stannite-type MgCu2SnSe4 | r2SCAN | lattice parameter along the a axis 5.799 Å | unit-cell parameter c 11.42 Å [measured: a = 5.721, c = 11.435 Å (tetragonal)]
In4GaP2Sb3 in No. 1 | r2SCAN | lattice parameter along the a axis 4.389 Å | b-axis length 6.188 Å | unit-cell parameter c 11.62 Å
ScHfP2 in I41/amd, Zr substituting for Hf, 1 in 8 | r2SCAN | lattice parameter along the a axis 5.257 Å | unit-cell parameter c 10.56 Å | avg. dopant–NN distance (6 neighbors) 2.648 Å | change in cell volume per atom 0.280 %
Ti3Ru2Cu in No. 123 | r2SCAN | lattice parameter along the a axis 3.068 Å | unit-cell parameter c 9.195 Å | theoretical density 7.855 g/cm³ | ⟨dNN⟩ 2.649 Å | average distance d_avg from Cu to the 8 nearest atoms 2.660 Å
tantalum tetratelluride in No. 15, Al_{Ta} center, site fraction 1/6 | PBEsol | lattice parameter along the a axis 9.234 Å | b-axis length 9.195 Å | unit-cell parameter c 6.855 Å | avg. dopant–NN distance (8 neighbors) 2.908 Å | change in cell volume per atom 1.183 %
scheelite-type SrMoO4 in I41/a | r2SCAN | lattice parameter along the a axis 5.419 Å | unit-cell parameter c 11.98 Å [measured: a = 5.36, c = 11.94 Å (scheelite)]
CaNiGe in No. 129, In_{Ge} center, site fraction 1/8 | r2SCAN | lattice parameter along the a axis 4.189 Å | unit-cell parameter c 6.695 Å | avg. dopant–NN distance (4 neighbors) 2.645 Å | change in cell volume per atom 2.619 %
barium triselenide in No. 63, I_{Se} center (5-fold site), site fraction 1/24 | r2SCAN | lattice parameter along the a axis 8.304 Å | b-axis length 10.94 Å | unit-cell parameter c 6.033 Å | d_avg (doped site to nearest atom) 3.479 Å | change in cell volume per atom -0.123 %